First-principles data

r²SCAN run on rhombohedral Ti₅Ru₆Sb₃ (space group R3m, rhombohedral), wavelength: 633, thickness: 10 finished: minimum principal-axis plasma energy ħω_p,min = 0.93 eV, optical reflectivity at a wavelength of 633 nm = 54 %, localized surface plasmon resonance quality factor −ε1/ε2 at 633 nm = 0.00, lightness in CIE L*a*b* colour space = 79, a* value = -1, b* = 0.00
r²SCAN run on LuHfN2 (space group R-3m) finished: minimum principal-axis plasma energy ħω_p,min = 6.64 eV, solar absorption efficiency of a flat surface = 25 %, localized surface plasmon resonance quality factor −ε1/ε2 at 633 nm = 5.11, optical reflectivity at a wavelength of 633 nm = 87 %, light transmittance τv of a layer of thickness 10 nm under daylight illumination = 87 %, polarised reflectance contrast ΔR at 633 nm = 4 points
GGA-PBE run on tetragonal Ta₃Be₂ (space group P4/mbm, tetragonal), wavelength: 633, thickness: 10 finished: minimum principal-axis plasma energy ħω_p,min = 4.00 eV, optical reflectivity at a wavelength of 633 nm = 49 %, localized surface plasmon resonance quality factor −ε1/ε2 at 633 nm = 0.10, lightness in CIE L*a*b* colour space = 72, a* value = 4, b* = 0.00
GGA-PBEsol run on orthorhombic CaMgCd (space group Imma, orthorhombic), wavelength: 300, thickness: 10 finished: minimum principal-axis plasma energy ħω_p,min = 5.17 eV, optical reflectivity at a wavelength of 300 nm = 49 %, localized surface plasmon resonance quality factor −ε1/ε2 at 300 nm = 0.64, lightness in CIE L*a*b* colour space = 90, a* value = -2, b* = 20
r²SCAN run on monoclinic K₇AuC₅₈ (space group P2/m, monoclinic), wavelength: 633, thickness: 10 finished: minimum principal-axis plasma energy ħω_p,min = 1.03 eV, principal plasma energy ratio ħω_p,mid/ħω_p,max = 0.88, optical transmission window width above the lowest-energy plasmon = 0.41 eV, optical reflectivity at a wavelength of 633 nm = 29 %, localized surface plasmon resonance quality factor −ε1/ε2 at 633 nm = 0.00, lightness in CIE L*a*b* colour space = 37
r²SCAN run on MgCuSn (space group F-43m) finished: minimum principal-axis plasma energy ħω_p,min = 7.10 eV, solar absorption efficiency of a flat surface = 32 %, localized surface plasmon resonance quality factor −ε1/ε2 at 800 nm = 4.29, optical reflectivity at a wavelength of 800 nm = 89 %, light transmittance τv of a layer of thickness 10 nm under daylight illumination = 69 %, polarised reflectance contrast ΔR at 800 nm = 0 points
r²SCAN run on CaZr2Se4 (space group P2/m) finished: minimum principal-axis plasma energy ħω_p,min = 1.58 eV, solar absorption efficiency of a flat surface = 62 %, localized surface plasmon resonance quality factor −ε1/ε2 at 633 nm = 0.00, optical reflectivity at a wavelength of 633 nm = 22 %, luminous transmittance T_lum at a film thickness of 10 nm = 56 %
r2SCAN+rVV10 run on NaHgI (space group Cmcm) finished: minimum principal-axis plasma energy ħω_p,min = 0.01 eV, solar absorption efficiency of a flat surface = 68 %, localized surface plasmon resonance quality factor −ε1/ε2 at 633 nm = 0.00, optical reflectivity at a wavelength of 633 nm = 32 %, polarised reflectance contrast ΔR at 633 nm = 16 points, light transmittance τv of a layer of thickness 10 nm under daylight illumination = 41 %
GGA-PBEsol run on tetragonal Na₂Sr₂Hg (space group P4/mmm, tetragonal), wavelength: 633, thickness: 10 finished: minimum principal-axis plasma energy ħω_p,min = 3.45 eV, principal plasma energy ratio ħω_p,mid/ħω_p,max = 0.84, optical transmission window width above the lowest-energy plasmon = 0.00 eV, optical reflectivity at a wavelength of 633 nm = 74 %, localized surface plasmon resonance quality factor −ε1/ε2 at 633 nm = 1.73, lightness in CIE L*a*b* colour space = 88
r²SCAN run on rhombohedral NaSnTa₂S₄ (space group R3̄m, rhombohedral), wavelength: 633, thickness: 10 finished: minimum principal-axis plasma energy ħω_p,min = 0.70 eV, optical reflectivity at a wavelength of 633 nm = 31 %, localized surface plasmon resonance quality factor −ε1/ε2 at 633 nm = 0.00, lightness in CIE L*a*b* colour space = 66, a* value = -4, b* = 0.00
r²SCAN run on cubic MgPdSi (space group F4̄3m, cubic) finished: minimum principal-axis plasma energy ħω_p,min = 7.79 eV, solar absorption efficiency of a flat surface = 17 %, localized surface plasmon resonance quality factor −ε1/ε2 at 633 nm = 4.50, optical reflectivity at a wavelength of 633 nm = 90 %, light transmittance τv of a layer of thickness 10 nm under daylight illumination = 64 %
GGA-PBE run on trigonal Ta₂BSe₂ (space group P3̄m1, trigonal), wavelength: 633, thickness: 10 finished: minimum principal-axis plasma energy ħω_p,min = 0.49 eV, optical reflectivity at a wavelength of 633 nm = 31 %, localized surface plasmon resonance quality factor −ε1/ε2 at 633 nm = 0.00, lightness in CIE L*a*b* colour space = 66, a* value = -4, b* = -1
r2SCAN+rVV10 run on tetragonal TlTe₂ (space group I4/mmm, tetragonal) finished: minimum principal-axis plasma energy ħω_p,min = 0.44 eV, solar absorption efficiency of a flat surface = 32 %, localized surface plasmon resonance quality factor −ε1/ε2 at 633 nm = 2.69, optical reflectivity at a wavelength of 633 nm = 72 %, light transmittance τv of a layer of thickness 10 nm under daylight illumination = 79 %, polarised reflectance contrast ΔR at 633 nm = 60 points
r²SCAN run on cubic Li₂PtSb (space group F4̄3m, cubic) finished: minimum principal-axis plasma energy ħω_p,min = 6.18 eV, solar absorption efficiency of a flat surface = 38 %, localized surface plasmon resonance quality factor −ε1/ε2 at 633 nm = 1.34, optical reflectivity at a wavelength of 633 nm = 56 %, light transmittance τv of a layer of thickness 10 nm under daylight illumination = 79 %, polarised reflectance contrast ΔR at 633 nm = 0 points
r2SCAN+rVV10 run on orthorhombic WOBrF (space group Immm, orthorhombic) finished: minimum principal-axis plasma energy ħω_p,min = 0.22 eV, solar absorption efficiency of a flat surface = 58 %, localized surface plasmon resonance quality factor −ε1/ε2 at 633 nm = 1.25, optical reflectivity at a wavelength of 633 nm = 58 %
GGA-PBE run on trigonal Na₂Li₃Cu₂Ge₂ (space group P3̄m1, trigonal), wavelength: 633, thickness: 10 finished: minimum principal-axis plasma energy ħω_p,min = 0.22 eV, optical reflectivity at a wavelength of 633 nm = 39 %, localized surface plasmon resonance quality factor −ε1/ε2 at 633 nm = 0.09, lightness in CIE L*a*b* colour space = 70, a* value = -6, b* = 1